Calculated properties

According to MACE-MPA-0 (machine-learned potential), a neutral Mg-on-Ge antisite defect in GeMg<sub>2</sub>O<sub>6</sub>Si [R3] (supercell size: 40 atoms, reference: pure elements) has a defect formation energy of 1.31 eV.